First-principles data

formula  space group  system  theory  remark  result
the reaction SiHCl* → SiCl* + H* on Si-terminated C49-TiSi2(021) (axes a < c < b)  -  -  optB88-vdW//rev-vdW-DF2  not checked against measurements  reaction energy (each species adsorbed separately) -0.36 eV
α-Al2O3  R-3c  interstitial Cu, charge +2, spin 1/2, about Ci symmetry, nucleus: Cu with 6 O at 1.93 to 2.06 Å and 2 Al at 2.25 Å, part of the defect and with the most spin  PBEsol on HSE06 geometries  -  net spin on the atom (in its Voronoi cell) 0.569 electrons
Mo(110) surface covered by half a monolayer of oxygen on triply coordinated sites in a (2×1) pattern  -  reaction H2 → H* + H* (with one H going to the surface's O), 1.12 nm² surface unit cell, gas-phase pressure of 10 Pa  transition-state theory on rev-vdW-DF2//r²SCAN+rVV10  r2SCAN+rVV10 missed its lab check on barriers; with estimated vibrations  log10 of the rate constant of the reaction from the adsorbed state in s⁻¹ (250 °C) 6.9
hydroxylated monoclinic HfO2(-111), with 2.3 terminal OH and 2.3 bridging OH per nm²  -  surface O atom (bonded to H and Hf, and to Hf of the adsorbate; level with the adsorbate-free surface's top heavy atom) beside intact adsorbed Hf(NMe2)4, coverage 0.76 per nm²  PBEsol ΔSCF on r²SCAN+rVV10 geometries  its lab check passed, but had no case like this; at best metastable, as a reacted form is lower  core-level O 1s binding energy (from the vacuum level of the adsorbate-free surface, calibrated to one measured line) 536.94 eV; core-level O 1s binding-energy shift (relative to the substrate's own line) 1.59 eV
amorphous InGaZnO4 generated with a cooling rate of 3 K/ps  -  Ga atom (bonded to 5 O at 1.91 to 1.98 Å), pristine, quenched model 4  r²SCAN with semicore states  such values missed their lab check; a learned potential made the glass; the sign means little, as η is near 1  quadrupole coupling C_Q of ⁷¹Ga 11.3 MHz
bare Cu(110) following oxygen adsorption, 8.4 × 10¹⁴ cm⁻² O added  -  0.72 nm² slab cell  r²SCAN+rVV10  a rebuilt layer, which a real surface needn't reach  mean Bader charge before the modification (surface Cu bonded to 1 O of the added atoms) -0.01 e; mean Bader charge after the modification (surface Cu bonded to 1 O of the added atoms) 0.19 e; mean length of the intact back bonds to Cu before the modification (surface Cu bonded to 1 O of the added atoms) 2.512 Å; mean length of the intact back bonds to Cu after the modification (surface Cu bonded to 1 O of the added atoms) 2.543 Å
atomic silicon adsorbed as a layer on Co(0001)  -  slab cell with a surface area of 0.85 nm²  r²SCAN+rVV10//rev-vdW-DF2  not checked against measurements; its magnetic state may differ from rev-vdW-DF2's  mean formation energy per adsorbate (11.8 per nm², against SiH4(g) and H2(g)) -0.81 eV; mean formation energy per adsorbate (14.1 per nm², against SiH4(g) and H2(g)) -0.73 eV; mean formation energy per adsorbate (18.8 per nm², against SiH4(g) and H2(g)) -0.41 eV
gaseous GaMeBr2  -  name: dibromo(methyl)gallium  binary-encounter-Bethe (BEB) theory on Hartree-Fock orbitals with an ωB97M-V threshold  not checked against measurements  total electron-impact ionization cross section at 100 eV 12.9 Å²; total electron-impact ionization cross section at 200 eV 9.96 Å²; total electron-impact ionization cross section at 500 eV 5.85 Å²; total electron-impact ionization cross section at 1000 eV 3.58 Å²
an adlayer of atomic H on Ru(10-15)  -  1.35 nm² cell  rev-vdW-DF2  -  mean formation energy per adsorbate (17.7 per nm², against H2(g)) -0.50 eV; mean formation energy per adsorbate (20.7 per nm², against H2(g)) -0.44 eV; mean formation energy per adsorbate (23.6 per nm², against H2(g)) -0.39 eV
α-cristobalite SiO2(101) with 4.9 single silanols per nm²  -  reaction O-SiH2(NEt2)* + H → O-SiH(NEt2)* + H2 (hydrogen abstraction by a radical; following O-H* + SiH2(NEt2)2 → O-SiH2(NEt2)* + HNEt2; the grafted Si is bonded to one O of the surface), 1.63 nm² cell  ωB97M-V//r²SCAN+rVV10 with a CCSD(T) cluster correction  not checked against measurements  adsorption energy before reaction (negative if bound) 0.02 eV; reaction energy (from the separated reactants to the separated products) -0.48 eV; reaction energy (from the separated reactants to the adsorbed products, before desorption) -0.53 eV; desorption energy of the gaseous product 0.06 eV
zinc-blende Si0.5Ge0.5  -  F_{i}, ordered compound, not a random alloy, M_tot(q = +1) = 0 μB, M_tot(q = 0) = 1 μB  DD-r²SCAN  the same atoms are lower as another defect; one charge is never the lowest (negative U); such values missed their lab check  relaxation energy (charge +1, from the geometry of charge 0) 0.31 eV; Huang Rhys factor (charge +1, from the geometry of charge 0) 15; effective phonon energy (charge +1, along the +1/0 configuration coordinate) 21 meV; relaxation energy (charge 0, from the geometry of charge +1) 0.20 eV; Huang Rhys factor (charge 0, from the geometry of charge +1) 12; effective phonon energy (charge 0, along the +1/0 configuration coordinate) 16 meV
C15 NaAu2  -  r²SCAN geometry  PBEsol + Boltzmann transport with a constant mean free path  the same calculation in r2SCAN missed its lab check  ordinary weak-field Hall coefficient at 295 K (negative if electron-like) -1.66 ×10⁻¹⁰ m³/C
amorphous phase of In-Ga-Zn-O with 2:1:1 cation stoichiometry  -  O atom (bonded to 2 In and 1 Ga; 2.78 Å from the defect) at interstitial H (charge +1; as a hydroxyl; nearest metals Ga at 2.3 Å, Zn at 2.5 Å, In at 2.7 Å, Ga at 2.7 Å and Zn at 2.8 Å)  r²SCAN  not checked against measurements; a learned potential made the glass; without the cell's charged background, about 0.2 eV higher per unit of positive charge; with the core hole its sign may differ  initial-state O 1s binding-energy shift (relative to its element's mean in the defect-free film) 0.33 eV; initial-state O 1s binding-energy shift (relative to the same atom without the defect) 0.08 eV
addition of H⁺ and Cl⁻ to neutral [Hf(OH)4(H2O)2] in water to form [HfCl(OH)3(H2O)2] with elimination of H2O  -  -  ωB97M-V/C-PCM//B3LYP-D4 with no outer waters and a literature proton hydration energy  not checked against measurements, and ωB97M-V/SMD's mean absolute error on binding constants is 8.1 log units  log10 of the equilibrium constant at 25 °C 6.5
perovskite CaTiO3  -  (001) film clamped to the lattice of SrRuO3, space group Pmn21, pseudocubic axes a ≤ b, single domain at 0 K and fixed strain  PBEsol  the same calculation in r2SCAN+rVV10 missed its lab check; the cell is polar, so this may be a frozen ferroelectric's response; r2SCAN+rVV10 overestimates undoped CaTiO3's permittivity  mean static permittivity 55.5; static permittivity normal to the film 67.8; static permittivity along a 49.4; static permittivity along b 49.4; static permittivity along c 67.8
the reaction cyclo[CCHCHCHCH]* → CHCHCHCHC* on N/Ti-terminated TiN(100)  -  -  optB88-vdW//rev-vdW-DF2  the same calculation in rev-vdW-DF2 missed its lab check  activation barrier from the adsorbed reactant 1.90 eV